## GaIr in P213, cubic, (210) surface plane
DFT (r2SCAN) results
work function Φ: 4.63 eV

## CuYAs2 in P4/nmm, tetragonal, (112) surface plane
r2SCAN+rVV10 results
work function Φ: 4.31 eV

## Ir2HgSe4 in P2/m, monoclinic, (001) surface plane
DFT (r2SCAN) results
work function Φ: 5.26 eV

## AlNi5P in P4/mmm, tetragonal, (101) surface plane, NSP calculation
DFT (LDA) results
work function Φ: 4.73 eV

## RuHf2 in P-3m1, trigonal, (10-13) surface plane
DFT (PBEsol) results
work function Φ: 3.62 eV

## Zn7Cu2Mg12 in P-3, trigonal, (10-10) surface plane
DFT (r2SCAN) results
work function Φ: 3.61 eV

## Th2O2S in P-3m1, trigonal, (0001) surface plane
DFT (r2SCAN) results
work function Φ: 2.08 eV

## Hf6ZnN3 in P21/m, monoclinic, (30-1) surface plane
DFT (r2SCAN) results
work function Φ: 4.02 eV

## Pd5CoTi2 in Pmmm, orthorhombic, (112) surface plane
DFT (r2SCAN) results
work function Φ: 4.82 eV

## Ir2Ru2V in C2/c, monoclinic, (010) surface plane
DFT (r2SCAN) results
work function Φ: 4.82 eV

## Ti2ScN2 in R-3m, rhombohedral, (01-18) surface plane
DFT (r2SCAN) results
work function Φ: 2.92 eV

## Pd2TiLi in Fm-3m, cubic, (331) surface plane
DFT (r2SCAN) results
work function Φ: 3.90 eV

## In2Au15Cu2Nb in C2/m, monoclinic, (123) surface plane
DFT (r2SCAN) results
work function Φ: 4.95 eV

## Be2CuPt in Fm-3m, cubic, (111) surface plane
DFT (r2SCAN) results
work function Φ: 4.46 eV

## Sc2Fe3Co in P63/mmc, (10-10) surface
DFT (r2SCAN) results
work function Φ: 3.40 eV

## double perovskite OsSr2LiO6, (112) surface plane
DFT (r2SCAN) results
work function Φ: 4.71 eV